First-principles data

Compound & Symmetry & Method & Formation energy [eV per atom] \\
\hline
NaAlSe$_2$ & #140 & DFT-r2SCAN & -1.21 \\